Crystal & Space group & Case & Functional & Result \\
\hline
Au$_{5}$AgSb & P4/mmm, no. 123 & Cd dopant on a Sb site ($\mathrm{Cd_{Sb}}$), 1 out of 4 & HSE12 & average DOS within approximately ±0.4 eV of the Fermi level 0.273 states/eV per atom \\
manganese diboride (MnB$_{2}$) & P6/mmm, no. 191 & neutral Mn vacancy defect ($\mathrm{Vac_{Mn}}$), 24-atom supercell & LDA & average DOS within approximately ±0.4 eV of the Fermi level 0.359 states/eV per atom; spin polarization ratio near the Fermi energy 18.31 %; total magnetic moment per cell 3.697 μB; maximum local spin moment 2.035 μB \\
Pd$_{12}$AuIn$_{3}$ & P4/mmm, no. 123 & - & r2SCAN & average DOS within approximately ±0.4 eV of the Fermi level 0.750 states/eV per atom \\
Mn$_{2}$Fe$_{7}$Co & P1, no. 1 & - & PBEsol & average DOS within approximately ±0.4 eV of the Fermi level 1.118 states/eV per atom; spin polarization ratio near the Fermi energy 26.46 %; maximum local spin moment 2.300 μB; mixing energy relative to MnFe$_{4}$ and MnCo$_{4}$ in the C2/m structure -4.633 meV/atom \\